Simulation summary

r2SCAN meta-GGA run on 91SiO2-9MgO glass (mol%) (remark: a learned potential made the glass) finished: static dielectric constant = 4.372
r2SCAN meta-GGA run on Ge25Se70S5 glass (remark: a learned potential made the glass) finished: static dielectric constant = 7.493
r2SCAN meta-GGA run on 23.5Al2O3-45.7GeO2-30.9TiO2 glass (mol%) (remark: a learned potential made the glass) finished: static dielectric constant = 10.578
r2SCAN meta-GGA run on Ge10Sb5Se66Te19 glass (remark: a learned potential made the glass) finished: static dielectric constant = 14.089
r2SCAN meta-GGA run on amorphous Zr92Ba8 oxide (remark: a learned potential made the glass) finished: static dielectric constant = 22.833
r2SCAN meta-GGA run on amorphous Sc28Al25Hf25Sr22 oxynitride with 25% N (remark: a learned potential made the glass) finished: static dielectric constant = 16.494
r2SCAN meta-GGA run on 69.6Ta2O5-21.4ZnO-8.9Al2O3 glass (mol%) (remark: a learned potential made the glass) finished: static dielectric constant = 16.534
r2SCAN meta-GGA run on 88.7Ta2O5-11.3SiO2 glass (mol%) (remark: a learned potential made the glass) finished: static dielectric constant = 16.709
r2SCAN meta-GGA run on 83.7TiO2-16.3Ta2O5 glass (mol%) (remark: a learned potential made the glass) finished: static dielectric constant = 29.399
r2SCAN meta-GGA run on 41TiO2-31SrO-28ZrO2 glass (mol%) (remark: a learned potential made the glass) finished: static dielectric constant = 19.390
r2SCAN meta-GGA run on 31.2Ga2O3·25In2O3·43.8ZnO glass (remark: a learned potential made the glass) finished: static dielectric constant = 13.417
r2SCAN meta-GGA run on 38.9In2O3-50SnO2-11.1GeO2 glass (mol%) (remark: a learned potential made the glass) finished: static dielectric constant = 15.568
r2SCAN meta-GGA run on Ge30Te38Se32 glass (remark: a learned potential made the glass) finished: static dielectric constant = 14.631
r²SCAN+rVV10 run on Sb23Te39Se38 glass (remark: a learned potential made the glass) finished: static dielectric constant = 42.3
r2SCAN meta-GGA run on As34Ge29Se37 glass (remark: a learned potential made the glass) finished: static dielectric constant = 14.337
r2SCAN meta-GGA run on amorphous Ge16As11Se73 (remark: a learned potential made the glass) finished: static dielectric constant = 8.876
r2SCAN meta-GGA run on 28.2Al2O3-38.5ZnO-33.3HfO2 glass (mol%) (remark: a learned potential made the glass) finished: static dielectric constant = 12.703
r2SCAN meta-GGA run on 46In2O3-40.9GeO2-13.1SnO2 glass (mol%) (remark: a learned potential made the glass) finished: static dielectric constant = 14.106
r2SCAN meta-GGA run on 78.1ZnO-15WO3-7Ga2O3 glass (mol%) (remark: a learned potential made the glass) finished: static dielectric constant = 15.668
r2SCAN meta-GGA run on Si20S53Te27 glass (remark: a learned potential made the glass) finished: static dielectric constant = 10.036
r2SCAN meta-GGA run on amorphous Si52Al25B23 oxide (remark: a learned potential made the glass) finished: static dielectric constant = 4.340
r2SCAN meta-GGA run on 89.5ZrO2-7.2Al2O3-3.3La2O3 glass (mol%) (remark: a learned potential made the glass) finished: static dielectric constant = 22.877
r2SCAN meta-GGA run on 72.4SiO2-19.5MgO-4.3B2O3-3.8Al2O3 glass (mol%) (remark: a learned potential made the glass) finished: static dielectric constant = 4.739
r2SCAN meta-GGA run on Si42N31H27 glass (ρ = 2.262 g/cm³) (remark: a learned potential made the glass) finished: static dielectric constant = 7.984